Calculated properties

## am-Al2O3 with a surface OH concentration of 7.2 per nm², F atom (bonded to Hf; one of 3 alike) of intact adsorbed HfF4, coverage 0.90 per nm²
r2SCAN ΔSCF on r2SCAN+rVV10 geometries results
remark: its lab check passed, but had no case like this; one small patch, and a learned potential made the glass; the surface is metastable, as it has a lower form; a bond of the surface opens
F 1s BE (vs. E_vac of the adsorbate-free surface, one-point calibration to experiment): 689.17 eV

## the CsCl-type IrAl(110) / 4 atomic planes of hcp Ru(0001) / CsCl-type IrAl(110) junction, listed from the bottom up, matched at 5:10:5 surface cells, strained by up to 3.2%, close-packed rows parallel
r2SCAN results
remark: an idealized interface
interlayer spacing (between the lower IrAl and the Ru): 2.27 Å
shortest Al–Ru distance across the interface between the lower IrAl and the Ru layer: 2.56 Å
shortest Ir–Ru distance across the interface between the lower IrAl and the Ru layer: 2.67 Å

## Si(001)-2×1 surface without adsorbates, band of the wag of SiH2 bonded to Ge and Si (one mode per cell) at the reacting site after the step Si2H6(g) → Si2H5* + H* (at neighbouring atoms of two dimers in one row (bare Si and bare Ge)), 2.4 nm² cell
r2SCAN+rVV10 results
remark: the product may have lower forms
vibrational frequency in the harmonic approximation: 673 cm⁻¹
harmonic band position after H → D exchange: 516 cm⁻¹

## O vacancy near the interface of Al2O3 on cation-terminated In0.5Ga0.5As(001), 3.3 Å into the amorphous Al2O3 from interface 2, the lower cation-terminated (001) face of In0.5Ga0.5As against Al2O3, at a site bonded to 3 Al
HSE06 results
remark: one site in one model; a nearby site is lower; a lower state of another sort isn't counted; a lower structure may be missing; this method missed its lab check
U_eff = E(q+1) + E(q−1) − 2E(q) at q = +1: -1.49 eV